* a free-standing (001) film of 4 cation layers cut from polar orthorhombic (Pca21) Hf0.5Zr0.5O2, polar axis c, Hf and Zr in alternate planes, 1×2 cell, with 1 × (O²⁻ added on the positive face and O²⁻ taken off on the negative face) per 53 Å² cell: r2SCAN+rVV10 (remark: not checked against measurements; it may have no barrier to the lower form; only metastable) size of the in-plane polar shift between the cation and anion sublattices in the middle of the film 0.023 angstrom